DFT results

loss of H⁺ from [Ge(C<sub>2</sub>O<sub>4</sub>)(OH)<sub>3</sub>(H<sub>2</sub>O)]⁻ to give [Ge(C<sub>2</sub>O<sub>4</sub>)(OH)<sub>4</sub>]²⁻ in aqueous solution, ligand, in any protonation state: oxalate by r2SCAN-D4/SMD//B3LYP-D4 with no outer waters and a literature proton hydration energy (remark: the same calculation in ωB97M-V/SMD missed its lab check; the method's mean absolute error on like measurements is 4.0 log units) → acidity constant pK_a at 25 °C 6.9
bare NiAl (110) substrate, C atom (bonded to H and 2 C, and to Ni of the surface; one of 2 alike) of intact adsorbed thiophene, 1.08 nm⁻² coverage by r2SCAN on r2SCAN+rVV10 geometries → Bader charge on C in the ground state -0.16 e, Bader charge of C with the core hole (hole charge included) -1.23 e, ΔN<sub>Bader</sub> of the adsorbate (core-hole state minus ground state, overestimates charge transfer) 0.84
Ga<sub>2</sub>O<sub>3</sub> in the amorphous state, O atom (bonded to 3 Ga; to 2 Ga without the defect; 2.41 Å from the defect) at interstitial H (charge -1; as H on metal; nearest metals Ga at 1.6 Å, Ga at 2.0 Å, Ga at 2.7 Å, Ga at 2.8 Å and Ga at 3.2 Å) by HSE06 on r2SCAN geometries (remark: such values missed their lab check; a learned potential made the glass; usually not the lowest form at this charge) → ¹⁷O quadrupolar coupling constant C_Q -4.15 MHz
La<sub>2</sub>Si<sub>2</sub>O<sub>7</sub> in the amorphous state, reaction La-O + H2O → La-OH + H-O of one molecule with one La-O bond, attack on the La of one LaO7 unit, at a 2.36 Å bond selected for a low-lying product, leaving O shared by 3 La at 109° and 110° to that bond by r2SCAN+rVV10 (remark: this method missed its lab check on reaction energies; a learned potential made the glass; other bonds change too; the search is unsure in glasses with a metal; the molecule falls apart with no barrier; the attacked bond doesn't fully break) → energy of reaction from the separated gas molecule and glass, negative when energetically favored -1.95 eV